First-principles data

ordered ScAl₀.₅Ga₀.₅O₃ (space group #8) | DFT (PBEsol) | calculated Eg 3.8 eV